{"compound": "tantalum tungsten carbide Ta3W2C5", "space_group": "R-3m", "system": "(0001) biaxial strain, ε = -1.5%", "method": "r2SCAN", "remark": "doubtful", "density of states N(E) averaged over approximately E_F ± 0.2 eV [states/eV per atom]": 0.322}
{"compound": "TiWCo4 intermetallic", "space_group": "F-43m", "system": "-3% uniaxial deformation along [110], cell otherwise fixed", "method": "PBE", "density of states N(E) averaged over approximately E_F ± 0.2 eV [states/eV per atom]": 1.570, "spin polarization near the Fermi level [%]": -14.82, "maximum site-projected spin moment [μB]": 0.417, "uniaxial stress (+ tensile, − compressive) [GPa]": -13.82}